With PBEsol, we obtain for rhombohedral MoV$_{3}$Ta$_{2}$ in R$\bar{3}$m a polycrystalline longitudinal sound velocity of 5.463 km/s, a v$_{t}$ (polycrystal) of 2.698 km/s and a Debye temperature (elastic) of 364.7 K.
With PET-MAD-S 1.6 (machine-learned potential), we obtain for InGa4AlP4Sb2 in Cm a polycrystalline longitudinal sound velocity of 4.970 km/s, a v$_{t}$ (polycrystal) of 2.838 km/s and a Debye temperature (elastic) of 325.8 K.
With WC, we obtain for zinc-blende magnesium sulphide a polycrystalline longitudinal sound velocity of 6.280 km/s, a v$_{t}$ (polycrystal) of 2.936 km/s and a Debye temperature (elastic) of 348.4 K.
With HSE06, we obtain for cubic RuSr$_{2}$H$_{6}$ in Fm$\bar{3}$m a polycrystalline longitudinal sound velocity of 4.803 km/s, a v$_{t}$ (polycrystal) of 2.851 km/s and a Debye temperature (elastic) of 409.4 K.
With HSE06, we obtain for Ta3NbB4 in Pm-3m a polycrystalline longitudinal sound velocity of 6.432 km/s, a v$_{t}$ (polycrystal) of 3.753 km/s and a Debye temperature (elastic) of 541.2 K.
Calculations on cubic Ba$_{2}$NaO$_{6}$At in Fm$\bar{3}$m with HSE06 yield a polycrystalline longitudinal sound velocity of 4.629 km/s, a v$_{t}$ (polycrystal) of 2.699 km/s and a Debye temperature (elastic) of 358.9 K.
Calculations on rhombohedral AgNiPt$_{2}$ in R$\bar{3}$m with PBEsol yield a polycrystalline longitudinal sound velocity of 4.422 km/s, a v$_{t}$ (polycrystal) of 2.130 km/s and a Debye temperature (elastic) of 293.4 K.
Calculations on orthorhombic InPt$_{6}$Pd$_{2}$ in Imm2 with PBEsol yield a polycrystalline longitudinal sound velocity of 4.333 km/s, a v$_{t}$ (polycrystal) of 2.000 km/s and a Debye temperature (elastic) of 270.3 K.